Computed values

CaNiCN [P4/nmm, tetragonal] by DFT (PBEsol) => volume 10.8 Å³ per atom
Ba₂LaRuO₆ [P1̄, triclinic], +1% equibiaxial strain in (100) by TASK (remark: not the ground state) => net moment 0.30 μB per atom
nitinol [Pmma, orthorhombic], lattice fixed to that of TiPd by EAM (force field) (remark: without LO-TO splitting) => top optical phonon 207 cm⁻¹
In₂GaAlSb₄ [P4̄m2, tetragonal] by BEEF-vdW => lowest optical phonon at the zone centre (negative if imaginary) 41.27 cm⁻¹
LaPtNi [Imma] by r2SCAN meta-GGA => electron-phonon coupling constant λ 0.240, electrons' mean free path at 300 K 7.147 nm
Fr₂Na₃I₂Cl₃ [Cm, monoclinic] by HISS => energy of mixing from Fr2Na3I5 and Fr2Na3Cl5 in the C2/m structure 14.65 meV/atom
PbGa₂Te₄ [Cccm, orthorhombic] by HSE06 hybrid DFT => energy of formation -0.43 eV per atom
IrAu3 [I4/mmm] by HSE06 hybrid DFT => density of states within about 0.2 eV of the Fermi level 0.608 states/eV per atom, mean Fermi velocity 3.286 10⁵ m/s
Ag₂Al₂SeS₃ [C2, monoclinic] by r2SCAN meta-GGA => bulk modulus 67 GPa
TaHfSi2P2 [P4mm] by HSE06 hybrid DFT (remark: doubtful: it includes the strain energy of another functional's geometry) => energy of formation -0.78 eV per atom
PdCu₆Ge [P6̄m2, hexagonal] by HSE06 hybrid DFT => calculated band gap 0.00 eV
TiCuAl [P4/nmm, tetragonal] by HISS => density of states within about 0.2 eV of the Fermi level 0.489 states/eV per atom
MgIrCuAl [F4̄3m, cubic] by HSE06 hybrid DFT => volume 14.0 Å³ per atom
Mg₂Sc₂Cu [I4/mmm, tetragonal] by HSE06 hybrid DFT => density of states within about 0.2 eV of the Fermi level 0.412 states/eV per atom, shear modulus (Hill average) 36.29 GPa, Young's modulus (Hill average) 89.54 GPa, elastic constant C11 110.6 GPa, elastic constant C12 26.11 GPa, elastic constant C13 44.88 GPa
Cs2OsO2F4 [C2/m], -1.2% uniaxial strain along [001] by TPSS => calculated smallest direct gap 1.437 eV
TaMn₂ [I4/mmm, tetragonal] by r2SCAN meta-GGA => lowest optical phonon at the zone centre (negative if imaginary) 132.1 cm⁻¹
Zr₂TiHfN₄ [I4/mmm, tetragonal] by SevenNet-0 (machine-learned potential) => lowest optical phonon at the zone centre (negative if imaginary) 83.64 cm⁻¹
K3Na6As2P [Immm], -3% biaxial strain in the (010) plane by DFT (PBEsol) => lowest optical phonon at the zone centre (negative if imaginary) 65.62 cm⁻¹
Hf₃ScTi₄As₄ [I4mm, tetragonal] by MACE-MPA-0 (machine-learned potential) => bulk modulus 146 GPa
Cd₅ZnS₄Te₂ [Cm, monoclinic] by r2SCAN meta-GGA => energy of formation -0.72 eV per atom
V6RhNi [Pm-3] by DFT (PBEsol) => volume 12.7 Å³ per atom
CoNiGeSi3 [R3m], +1.6% uniaxial strain along [0001], other dimensions held by SevenNet-l3i5 (machine-learned potential) (remark: without LO-TO splitting) => top optical phonon 342 cm⁻¹
Hf₂In₂N [R3̄m, rhombohedral], external pressure of 4 GPa by HSE12 => density of states within about 0.2 eV of the Fermi level 0.274 states/eV per atom
SnGeSi [P3m1, trigonal], -1% equibiaxial strain in (0001) by DFT (PBEsol) => density of states within about 0.2 eV of the Fermi level 0.054 states/eV per atom, energy relative to the unstrained cell 2.327 meV/atom, mean in-plane stress, positive in tension -1.465 GPa
aluminum vanadate [P2/c, monoclinic] by CHGNet 0.3.0 (machine-learned potential) (remark: without LO-TO splitting) => top optical phonon 726 cm⁻¹
SrMg₂Zr₂O₇ [Imm2, orthorhombic], lattice fixed to that of SrMg₂Ti₂O₇ by HSE06 hybrid DFT => calculated smallest direct gap 5.522 eV
Zn₂Ge₃O₈ [C2/m, monoclinic] by r2SCAN+D3(BJ)-ATM => mean electronic relative permittivity 3.729, long-wavelength refractive index (mean over directions) 1.931
CuInSb [P4/nmm] by DFT (PBEsol) => volume 21.7 Å³ per atom
InGa3Al2N6 [C222] by r2SCAN meta-GGA => lattice constant a 4.539 Å, lattice constant b 13.61 Å, lattice constant c 4.536 Å, density 5.477 g/cm³, mean distance to the nearest neighbour 1.935 Å
ordered Mg₀.₂₅Cd₀.₇₅Te [Pmm2, orthorhombic] by WC => volume 34.5 Å³ per atom
ordered Sn₀.₅Ge₀.₅O₂ [P2₁/c, monoclinic] by HSE06 hybrid DFT => calculated band gap 2.85 eV
Ca₂PdNiZn [Imm2, orthorhombic] by DFT (PBEsol) => volume 19.6 Å³ per atom